Simulation summary

crystal; system; theory; remark; log10 of the rate constant of the reaction from the adsorbed state in s⁻¹ (250 °C)
amorphous SiO2 with 4.1 OH per nm²; "reaction O-H* + Ru(acac)2(CO)2 → O-Ru(acac)(CO)2* + Hacac (Ru(acac)2(CO)2 = bis(acetylacetonato)dicarbonylruthenium) at a full inhibitor layer of acetic acid (bound by AcOH + OH* → C2H3O2* + H2O; 3.4 per nm²), 1.45 nm² cell, gas at 10 Pa"; transition-state theory on ωB97M-V//r2SCAN+rVV10; "not checked against measurements; crowded by its periodic images; from a constrained structure, not a true saddle; one patch of a glass that a learned potential made; other bonds change too; the slab has a lower form; with estimated vibrations"; -10.2